Calculated properties

With DFT (r2SCAN), we obtain for substitutional lithium on the zirconium site (LiZr) in ZrO2 (zirconium oxide) [Pca2_1] a shortest Li–O separation, defect charge +1 of 1.94 Å, a magnitude of the Li displacement from its lattice site for defect charge +1 of 0.52 Å, a shortest Li–O separation, defect charge 0 of 1.88 Å and a magnitude of the Li displacement from its lattice site for defect charge 0 of 0.49 Å.
Calculations on substitutional lithium on the gallium site (LiGa) in beta-Ga2O3 (Wyckoff letter i, multiplicity 4, bonded to 4 O, mean bond length 1.85 Å) with hybrid DFT (HSE06) (remark: this charge state isn't settled) yield a shortest Li–O separation, defect charge 0 of 1.85 Å, a magnitude of the Li displacement from its lattice site for defect charge 0 of 0.18 Å, a shortest Li–O separation, defect charge -1 of 1.85 Å, a magnitude of the Li displacement from its lattice site for defect charge -1 of 0.18 Å, a shortest Li–O separation, defect charge -2 of 1.87 Å and a magnitude of the Li displacement from its lattice site for defect charge -2 of 0.01 Å.
With DD-RSH-CAM, we obtain for an interstitial lithium atom (Li_i) in monoclinic HfO2 a shortest Li–O separation, defect charge +1 of 1.81 Å and a shortest Li–O separation, defect charge 0 of 1.82 Å.
Calculations on substitutional lithium on the indium site (LiIn) in ZnInGaO4 (zinc indium gallium oxide) [R3m] with DD-RSH-CAM (remark: this charge state isn't settled) yield a shortest Li–O separation, defect charge +2 of 1.84 Å, a magnitude of the Li displacement from its lattice site for defect charge +2 of 0.77 Å, a shortest Li–O separation, defect charge +1 of 1.90 Å, a magnitude of the Li displacement from its lattice site for defect charge +1 of 0.58 Å, a shortest Li–O separation, defect charge -1 of 1.95 Å and a magnitude of the Li displacement from its lattice site for defect charge -1 of 0.36 Å.
With DD-RSH-CAM, we obtain for an interstitial lithium atom (Li_i) in hexagonal La2O3 (remark: this charge state isn't settled) a shortest Li–O separation, defect charge -1 of 2.26 Å.
With hybrid DFT (HSE06), we obtain for an interstitial lithium atom (Li_i) in zircon-type ZrSiO4 a shortest Li–O separation, defect charge +1 of 1.82 Å and a shortest Li–O separation, defect charge 0 of 1.84 Å.
Calculations on substitutional lithium on the tantalum site (LiTa) in B-Ta2O5 with DFT (r2SCAN) (remark: this charge state isn't settled) yield a shortest Li–O separation, defect charge -1 of 1.95 Å, a magnitude of the Li displacement from its lattice site for defect charge -1 of 0.38 Å, a shortest Li–O separation, defect charge -4 of 1.92 Å and a magnitude of the Li displacement from its lattice site for defect charge -4 of 0.06 Å.
With DFT (r2SCAN), we obtain for substitutional lithium on the beryllium site (LiBe) in alpha-BeO a shortest Li–O separation, defect charge 0 of 1.77 Å and a magnitude of the Li displacement from its lattice site for defect charge 0 of 0.09 Å.
With hybrid DFT (HSE06), we obtain for an interstitial lithium atom (Li_i) in sinoite (Si2ON2) (remark: this charge state isn't settled) a shortest Li–O separation, defect charge -1 of 1.78 Å and a shortest Li–O separation, defect charge -3 of 1.82 Å.